Simulation summary

GaPdSrBa (R3m), at 4 GPa; r2SCAN; length of lattice vector a 4.377 Å; lattice parameter c 22.53 Å; density 5.344 g cm⁻³; ⟨dNN⟩ 2.887 Å; shortest center-to-vertex distance in the Ga coordination polyhedron 2.527 Å; distance from Ga to its farthest first-shell neighbor 2.527 Å
GaAl₂Ag₃Sc₃Li₃ (Imm2), +0.5% biaxial strain in the (001) plane; r2SCAN; length of lattice vector a 4.577 Å; cell parameter along the b axis 13.73 Å; lattice parameter c 6.409 Å; density 4.970 g cm⁻³; ⟨dNN⟩ 2.774 Å; shortest center-to-vertex distance in the Ga coordination polyhedron 2.769 Å